compound & system & functional & remark & result \\
\hline
bare GaN(10-10) & reaction TiCl4 → TiCl3* + Cl* (dissociative adsorption), 0.99 nm² cell & r²SCAN+rVV10 & other bonds change too; the saddle covers only a later part of the step; so low a frequency is only rough & transition-state ν$_{imag}$ (lower bound) 82 cm-1 \\
Si$_{2}$N$_{2}$O (amorphous, surface groups per nm²: 1.7 NH$_{2}$, 3.4 OH, 3.4 NH) & etch step (*N)(*O)2Si(OH) + H2O(g) + H2O(g) → (*O)2Si(OH)2 + *NH + H2O(g) (H2O breaking the Si-N back bond, with a second H2O as the proton's relay), scission of the 1.71 Å bond at the Si with starting bonds Si-O 1.62, 1.63, 1.63 Å and Si-N 1.71 Å, in-plane cell area 1.18 nm² & r²SCAN+rVV10 & one patch of a glass that a learned potential made; one site of one small amorphous model; the surface is metastable, as it has a lower form & transition-state imaginary frequency ν‡ (lower limit) 513 cm-1 \\
unpassivated β-Ga$_{2}$O$_{3}$ (010) surface & etch step *GaF + HF(g) → *GaF-F + H (on 1 O), where F is shared with Ga (HF splitting its H-F bond; once the site has reacted with 1 HF), computational cell spanning 1.37 nm² in the surface plane & r²SCAN+rVV10 & the molecule first splits at other atoms; the saddle covers only a later part of the step; the surface is metastable, as it has a lower form; so low a frequency is only rough & transition-state imaginary frequency ν‡ (lower limit) 72 cm-1 \\
bare wurtzite ZnO(10-10) & etch step Cl2(g) → Cl (on 1 O and 1 Zn) + Cl (on 2 Zn), with the surface's Zn-O formed, and Zn-O parted (Cl2 breaking its Cl-Cl bond), 1.34 nm² cell & r²SCAN+rVV10 & so low a frequency is only rough & transition-state imaginary frequency ν‡ (lower limit) 28 cm-1 \\
bare Si$_{0.5}$Ge$_{0.5}$(100) surface, buckled-dimer p(2×2) phase & etch step (*Ge)(*Si)(*SiI)GeI → (*Ge)(*Si)GeI2 + *Si (I moving from its neighbour; once the site has reacted with 1 I2), computational cell spanning 1.22 nm² in the surface plane & r²SCAN+rVV10 & one random arrangement of the alloy; other bonds change too; the saddle covers only a later part of the step; so low a frequency is only rough & transition-state imaginary frequency ν‡ (lower limit) 43 cm-1 \\